Formula  Method  Remark  Si–H distance in the transition state, breaking bond [Å]  ν‡ (magnitude of the imaginary frequency, fixed slab) [1/cm]  Q_ads^TS (Bader, net) [e]  ΔZPE‡ (forward) [eV]
SiH2OC(CF3)(CHC(CF3)(O))* → SiHOC(CF3)(CHC(CF3)(O))* + H* on Rh(100)  rev-vdW-DF2  the saddle is mainly another motion than the bond's breaking; further bonds break past the saddle  1.52  69  -0.46  -0.03